Within DFT-PBEsol, a nanosheet of GeSb2SeTe3 (+2% uniaxial strain along the shortest lattice vector, other dimensions fixed) is found to have a theoretical band gap of 0.4 eV.